Within PBEsol (partly with r²SCAN force constants) + T-matrix and Boltzmann transport, P on C's site in 4H-SiC [P63mc] (4H polytype, quasi-cubic (k) C site, charge +1, no free-carrier scattering, 1e20 defects/cm³) (remark: the same calculation in r2SCAN missed its lab check on dopants that give free carriers; the defect's scattering is probably a little low) is found to have a mean phonon-defect scattering rate from the force-constant change alone (2 THz) of 0.031 ns⁻¹, a mean phonon-defect scattering rate from the force-constant change alone (3 THz) of 0.18 ns⁻¹, a mean phonon-defect scattering rate from the force-constant change alone (4 THz) of 0.66 ns⁻¹, a mean phonon-defect scattering rate from the force-constant change alone (6 THz) of 6.3 ns⁻¹, a mean phonon-defect scattering rate from the force-constant change alone (8 THz) of 88 ns⁻¹ and a mean phonon-defect scattering rate from the force-constant change alone (12 THz) of 50 ns⁻¹.